Simulation summary

compound	symmetry	case	theory	remark	result
Al2O3/Ge(001) interface with a nearby oxygen vacancy	-	2.5 Å into the amorphous Al2O3 from interface 1, the upper (001) face of Ge against Al2O3, total charge +1, reaction: H in the O vacancy → the vacancy + H on a nearby anion	HISS	one path at one site in one model; an end point may not be fully relaxed; more than one step, with one saddle converged; the path dips below its start; not checked against measurements	forward barrier 2.33 eV
rutile tin dioxide	-	Cr_Sn, charge +2, spin 1, about C2v symmetry, nucleus: Sn with 6 O at 2.05 to 2.16 Å, 3.73 Å from the atom with the most spin, mean of 4 alike	r²SCAN on HSE06 geometries	-	net spin on the atom (in its Voronoi cell) 0.002 electrons
Si(100)-(2×1):H,NH2 with one of each on every dimer and all NH2 along the same edge of the row	-	I atom (no bond to the surface; accepting 2 H bonds from N) of reacted SiH2I2 (split into H2ISi (on N) and I (with no bond to the surface)), coverage = 0.85/nm2	PBEsol ΔSCF on r²SCAN+rVV10 geometries	its lab check passed, but had no case like this; other products may be lower	core-level I 3d5/2 binding energy (from the vacuum level of the adsorbate-free surface, calibrated to one measured line) 622.51 eV
bare rutile TiO2(110)	-	ordered monolayer of the phosphonic acid C11H26NO3P (R-PO(OH)2 → RPO3H* + H*, R = 11-aminoundecyl, H* on a surface anion), 2.61 molecules per nm², 1 per cell	rev-vdW-DF2	this kind of calculation missed its lab check; sensitive to the slab's thickness; such tilts were far too large	tilt of the tails from the surface normal 62 degrees
ZnTe	F-43m	F on Te's site, charge +1, F relaxed off the site	r²SCAN + T-matrix	not checked against measurements; the defect's scattering is probably a little low; a charged defect's resonance can depend on the cell's size	lowest resonant phonon-scattering frequency (sharp or broad, from the scattering phase shifts) 2.4 THz
bare Rh(111)	-	band of the bend of CH bonded to two C and Ru (the 6th highest in wavenumber of 6 such; 3 modes per cell) at the reacting site after the step RuCp2 → Ru(C5H5)* + C5H5*, 1.0 nm² cell	r²SCAN+rVV10	such values missed their lab check in r2SCAN+rVV10; the product may have lower forms	harmonic wavenumber of the band's lowest mode 785 cm-1; harmonic wavenumber of the band's highest mode 808 cm-1
InGaAs2	-	recoiling As atom, CuAu-ordered zinc blende structure, bonded to 2 Ga and 2 In, 144-atom cell at 0 K, kicked about 3° off [1-11], 5° from pointing at a bonded neighbour, on a line that passes 0.2 Å from the Ga atom 2.5 Å ahead, one trajectory after a recoil of 9.95 eV	r²SCAN molecular dynamics	-	kinetic energy of the struck atom (at 7.46 fs) 8.96 eV; kinetic energy of the struck atom (at 9.8 fs) 8.08 eV; kinetic energy of the struck atom (at 12.27 fs) 6.81 eV; kinetic energy of the struck atom (at 18.07 fs) 2.98 eV; kinetic energy of the struck atom (at 28.89 fs) 0.07 eV; kinetic energy of the struck atom (at 39.48 fs) 0.38 eV
rutile GeO2	P42/mnm	N on O's site next to N on O's site, charge -1, spin 1/2, about C1 symmetry	PBEsol on HSE06 geometries	-	net spin on all the Ge atoms -0.01 electrons; net spin on all the N atoms 0.85 electrons; net spin on all the O atoms 0.16 electrons